DFT results

Compound; Symmetry; Case; Functional; Surface energy [J/m²]
LaGaTe2; P21/m; (001) surface; r²SCAN; 0.4
C14 zirconium dialuminide(10-10) surface; P6_3/mmc, no. 194; -; r²SCAN; 1.8
Y2ZnS4 (yttrium zinc sulfide); Pnma, no. 62; (310) surface plane; r²SCAN; 0.7
Pd-Cu-Ga compound PdCu5Ga2; P-4m2, no. 115; (112) surface plane; r²SCAN; 1.3
spinel CdRh2O4(311) surface; -; -; PBEsol; 1.5
CaSnO3 (calcium tin oxide); Pnma, no. 62; (001) surface plane; r²SCAN; 1.4
Ti11O18 (titanium oxide); P1, no. 1; (120) surface plane; r²SCAN; 1.3
A15 Nb3Si(221) surface; Pm-3n, no. 223; -; PBEsol; 2.4